Crystal & Symmetry & Method & Remark & Effective mass of electrons [m_0] \\
\hline
Ca1 Pb2 Sn1 Te4 & #10 & AM05 & doubtful & 0.12 \\
Ac1 Bi1 Rb2 S4 & #10 & mTASK & - & 0.50 \\
Cl1 H6 I1 O2 & #160 & rVV10 & - & 0.35 \\
Ag1 Al1 Sn1 Te4 & #82 & PBEsol & - & 0.32 \\